DFT results

We ran DFT (r2SCAN) on C2FeGd [Amm2, No. 38] and found that its K_0 is 147 GPa.

We ran DFT (r2SCAN) on Cr2LaP2 [I4/mmm, No. 139] and found that its K_0 is 84 GPa.

When Heusler LiAg2In [Fm-3m] is calculated with DFT (r2SCAN), the K_0 is 70 GPa.

We ran DFT (r2SCAN) on AgPtY2 [Amm2, No. 38] and found that its K_0 is 89 GPa.

We ran DFT (r2SCAN) on N2ScTa [R3m, No. 160] and found that its K_0 is 283 GPa.

We ran DFT (r2SCAN) on ScTi2Sn [Cmcm] and found that its K_0 is 93 GPa.

When GaSY2 [Cmcm, No. 63] is calculated with DFT (r2SCAN), the K_0 is 84 GPa.

When TaVIr2 [P4/mmm] is calculated with DFT (r2SCAN), the K_0 is 291 GPa.

When Bi2Sn3Te6 [R-3m, No. 166] is calculated with r2SCAN+rVV10, the K_0 is 36 GPa.

We ran DFT (r2SCAN) on GeMg2Rh3 [P-3m1, No. 164] and found that its K_0 is 165 GPa.

We ran DFT (r2SCAN) on K3Sc(PO4)2 [P-3] and found that its K_0 is 66 GPa.

We ran DFT (r2SCAN) on La2NNi [Cmcm, No. 63] and found that its K_0 is 82 GPa.

When MgNb2Se4 [C2/m, No. 12] is calculated with DFT (r2SCAN), the K_0 is 74 GPa.

When wurtzite mercury(II) telluride is calculated with r2SCAN+rVV10, the K_0 is 43 GPa. Measurements on HgTe (4-coordinated) find a bulk modulus of 42.3 GPa.

We ran DFT (r2SCAN) on F6PdZr [P-31c, No. 163] and found that its K_0 is 33 GPa.

We ran DFT (r2SCAN) on Cs2O7Pa2Sr [I4/mmm, No. 139] and found that its K_0 is 67 GPa.